Calculated properties

RPBE//r²SCAN+rVV10 predicts that the reaction O-SiH3* + H2O2 → O-SiH2(OH)* + H2O (oxidant's insertion; following O-H* + SiH3(NiPr2) → O-SiH3* + HNiPr2; the grafted Si is bonded to one O of the surface) on SiO2(101) surface (α-cristobalite) bearing 4.9 OH/nm² as single silanols (surface cell area 1.63 nm²) (remark: not checked against measurements) has an activation energy with respect to the adsorbed reactant of 0.72 eV.
HSE06-D3(BJ)//r²SCAN+rVV10 gives the etch step (*Ge)3GeCl + HF(g) → (*Ge)2GeClF + *GeH (HF breaking the Ge-Ge back bond) on H-terminated Ge(111) with one H per top-layer Ge atom (surface unit cell of 1.25 nm²) (remark: r2SCAN+rVV10 missed its lab check on barriers) a reaction barrier with respect to the adsorbed reactant of 2.39 eV, a transition-state energy relative to the separated reactants of 2.11 eV and a reverse activation barrier, E_a,rev of 1.38 eV.
HSE06-D3(BJ)//r²SCAN+rVV10 with a ωB97M-V cluster correction predicts that the reaction GeCl3* + H* → GeCl2* + HCl(g) (elimination from an adsorbed fragment; the group's Cl leaves with the other site's H) at two bonded surface atoms (Si-GeCl3 and Si-H) on Si(110) slab with the remaining surface sites capped by H atoms (1.25 nm² surface cell) (remark: not checked against measurements; the saddle may be that of another motion) has an activation energy of 2.62 eV and an E(TS) − E(adsorbed products) of 0.42 eV.